Simulation summary

tetragonal Zr2N (zirconium nitride) (space group P42/mnm), 4 GPa by DFT-PBEsol → density of states within about 0.2 eV of the Fermi level 0.529 states/eV per atom
ZrNiSi2 (space group Pmn21) by WC → density of states within about 0.2 eV of the Fermi level 0.283 states/eV per atom